Computed values

[PBE] YSc2N3 (space group Immm, orthorhombic), under an applied pressure of 6 GPa: calculated band gap = 0.0 eV